CrUO4 [Pbcn] was studied in r²SCAN+U, where its root-mean-square displacement of Cr along one axis at 298 K equals 0.059 Å, its root-mean-square displacement of U along one axis at 298 K equals 0.055 Å and its root-mean-square displacement of O along one axis at 298 K equals 0.080 Å. inverse spinel magnesium gallate [Imma, No. 74] was studied in DFT-r2SCAN, where its root-mean-square displacement of Mg along one axis at 298 K equals 0.065 Å, its root-mean-square displacement of Ga along one axis at 298 K equals 0.059 Å and its root-mean-square displacement of O along one axis at 298 K equals 0.065 Å. monoclinic CaFe$_{3}$O$_{13}$P$_{3}$ [P2$_{1}$/m, No. 11] was studied in r²SCAN+U, where its root-mean-square displacement of Ca along one axis at 298 K equals 0.090 Å, its root-mean-square displacement of Fe along one axis at 298 K equals 0.074 Å, its root-mean-square displacement of P along one axis at 298 K equals 0.071 Å and its root-mean-square displacement of O along one axis at 298 K equals 0.097 Å. Within DFT-r2SCAN, Ag3Cu3P2S8 [P1] is found to have a root-mean-square displacement of Ag along one axis at 298 K of 0.167 Å, a root-mean-square displacement of Cu along one axis at 298 K of 0.134 Å, a root-mean-square displacement of P along one axis at 298 K of 0.090 Å and a root-mean-square displacement of S along one axis at 298 K of 0.110 Å.